Calculated properties

* rhombohedral TaLaAs2 (R-3m, No. 166): optB88-vdW atomic volume 22.8 A^3/atom
* La2Cr2O3S2 (I4/mmm): rev-vdW-DF2+SOC (remark: not the ground state) net magnetic moment μ 0.83 μB per atom
* tetragonal Zn2LaP2 (I4/mmm, No. 139), cell parameters taken from LaCu2P2: SCAN N(E) within ~0.2 eV of E_F 0.303 states/eV per atom
* Heusler HfPd2Sn (Fm-3m): PBEsol atomic volume 17.3 A^3/atom
* rhombohedral Na3K3SbAs2H3 (R3, No. 146): r2SCAN+D3(BJ)-ATM orientationally averaged effective hole mass (harmonic average) 0.848 m0
* trirutile-type Bi2MgO6, ε_biax = +0.5% in the (001) plane: r2SCAN+SOC atomic volume 12.8 A^3/atom
* rhombohedral AlInCd3S6 (R3m, No. 160): rVV10 B_0 53 GPa
* tetragonal ordered Zr2Si0.75Ge0.25 (P422, No. 89): TM N(E) within ~0.4 eV of E_F 0.565 states/eV per atom, ΔE_mix vs. I4/mcm Zr2Si and I4/mcm Zr2Ge 1.101 meV/atom